DFT results

Fe2Ga2Se5 (space group No. 164)
functional: r²SCAN+rVV10
remark: not the ground state; doubtful
DOS near E_F (about ±0.2 eV): 0.612 states/eV per atom

Fe5Mn3 (space group No. 139)
functional: DFT (r2SCAN)
DOS near E_F (about ±0.2 eV): 0.862 states/eV per atom
spin polarization near the Fermi level: -72.10 %
largest local spin magnetic moment μ_spin: 3.587 Bohr magnetons